DFT results

Ca5Ga (P4/mmm); GGA-PBEsol; mean atomic volume: 34.7 Å³ per atom
MnCo (Pm-3m, cubic); PET-OMat-S (machine-learned potential); mean atomic volume: 11.6 Å³ per atom
Co8BC3 (C2/m, monoclinic); GGA-PBEsol (remark: doubtful: it relaxed to a cell whose proportions differ from the given one's by over 8%); mean atomic volume: 8.9 Å³ per atom
HfTi3S8 (R-3m); r²SCAN; mean atomic volume: 20.5 Å³ per atom
TiNb2Ta2C5 (C2/m, monoclinic); GGA-PBEsol; mean atomic volume: 10.8 Å³ per atom
Sn3SiO8 (Immm); r²SCAN; mean atomic volume: 11.0 Å³ per atom
Li3YAs2 (P-3m1); r²SCAN+SOC; mean atomic volume: 17.5 Å³ per atom
Y3LaPo4 (Pm-3m, cubic); HISS; mean atomic volume: 32.7 Å³ per atom
AlGa2Ni3 (P-3m1, trigonal); r²SCAN+rVV10; mean atomic volume: 11.7 Å³ per atom
Pd3NbMg2 (P4/mmm, tetragonal); r²SCAN; mean atomic volume: 15.7 Å³ per atom
InAuCuIrSc4 (P2/m, monoclinic); SevenNet-l3i5 (machine-learned potential); mean atomic volume: 19.4 Å³ per atom
GaZr4Hf2Sb2 (Amm2, orthorhombic); HISS; mean atomic volume: 21.5 Å³ per atom
Hg5S3Se2 (C2); GGA-PBEsol; mean atomic volume: 26.7 Å³ per atom
CoTi3Zr3SeS (P-6, hexagonal); GGA-PBEsol; mean atomic volume: 16.2 Å³ per atom
Bi4Ca4O8IBrCl2 (Cm, monoclinic); HSE06; mean atomic volume: 20.2 Å³ per atom
Ag3Ti4 (I4/mmm, tetragonal); r²SCAN+rVV10; mean atomic volume: 16.9 Å³ per atom